## gaseous SbO2, name: antimony dioxide
B2GP-PLYP-D3(BJ)//ωB97X-D3(BJ) results
remark: not checked against measurements; a ground state's spin is unsure
adiabatic ionization energy: 10.25 eV

## gas-to-solid reaction forming one PtSi(s) from Pt(CH2CHCH2)2(g) and 1/3 Si3H8(g), with 2 CH3CHCH2(g) and 1/3 H2(g) as by-products
rev-vdW-DF2 results
remark: this method missed its lab check, putting depositions too far uphill
electronic reaction energy: -3.49 eV
reaction free energy with each gas at 1 bar (200 °C): -4.11 eV
reaction free energy with each gas at 1 bar (300 °C): -4.27 eV
reaction free energy with each gas at 1 bar (400 °C): -4.41 eV

## one Rh atom on free-standing graphene with a six-atom hole (one ring) whose 6 rim atoms are replaced by N
RPBE on r²SCAN+rVV10 geometries results
remark: the same calculation in r2SCAN+rVV10 missed its lab check
binding energy (at its deepest site, against the free atom, positive if bound): 4.00 eV
energy relative to an adatom on the pristine sheet (at its deepest site): -3.10 eV

## amorphous SiO2 with 4.1 OH per nm², reaction O-H* + RuO4 → O-RuO3(OH)* at a full inhibitor layer of methanesulfonic acid (bound by MeSO3H + OH* → CH3SO3* + H2O; 3.4 per nm²), 1.45 nm² cell
rev-vdW-DF2//r²SCAN+rVV10 results
remark: not checked against measurements; one patch of a glass that a learned potential made; the slab has a lower form
transition-state energy (relative to the separated reactants): 1.61 eV
activation barrier (from the adsorbed state): 2.01 eV
shift of the transition-state energy by the inhibitor (inhibited less uninhibited surface, each at its best site): 0.90 eV
reaction energy (from the separated reactants to the adsorbed products): 1.56 eV